First-principles data

At the PBEsol level, IrAl5 (space group R-3c) (-0.8% biaxial strain in the (0001) plane) shows a volume of 14.8 Å³ per atom.